DFT results

CV2 (P-3m1), -2.4% uniaxial strain along [0001] / GFN1-xTB (tight binding) / energy relative to the unstrained structure: 2.208 meV/atom / axial stress under uniaxial loading (tensile positive): -4.506 GPa
Pd1 Se1 Sn1 Te3 (#156), +0.75% biaxial strain in the (0001) plane / MACE-MPA-0 (machine-learned potential) / energy relative to the unstrained structure: 0.632 meV/atom / avg. in-plane stress (+ = tension): 0.502 GPa